{"formula": "diffusion of boron atoms along the Σ9 coincidence-site-lattice symmetric tilt boundary (221)[1-10] in fcc rhodium", "xc": "RPBE", "remark": "the same calculation in r2SCAN missed its lab check", "segregation energy, E_seg, with respect to the most stable bulk site in Rh (negative for attraction) [eV]": -0.91}